According to r2SCAN+rVV10//rev-vdW-DF2, the reaction NH* + O* → OH* + N* on Al/Cu-terminated η2-CuAl(001) (axes b < c < a) (remark: not checked against measurements) has an energy change of the surface reaction, each species adsorbed on its own of 0.33 eV.